Simulation summary

formula & space group & system & theory & calculated energy band gap [eV] \\
\hline
Ga$_{2}$InN$_{3}$ & P3m1, no. 156 & - & r²SCAN & 0.84 \\
InRb$_{2}$S$_{4}$Sc & P2/m, no. 10 & in the unit cell of Rb$_{2}$YScS$_{4}$ & DD-RSH-CAM+SOC & 3.05 \\
ordered Cs$_{0.5}$Rb$_{0.5}$InI$_{2}$ & C2, no. 5 & - & GGA-PBEsol & 2.07 \\
Al$_{3}$In$_{4}$P$_{2}$Sb$_{5}$ & R3m, no. 160 & in the unit cell of In$_{4}$Al$_{3}$As$_{2}$Sb$_{5}$ & HSE & 0.00 \\
GaLiSSe & I2$_{1}$2$_{1}$2$_{1}$, no. 24 & (010)-plane biaxial strain: -1% & HSE & 3.69 \\
Ti2Zn & P63/mmc & - & HSE & 0.00 \\
ordered GeI$_{1.25}$Br$_{0.75}$ & Cm, no. 8 & - & rVV10 & 1.79 \\
HfTiSe2Te2 & P3m1 & on the lattice of HfZrSe2Te2 & HSE & 0.30 \\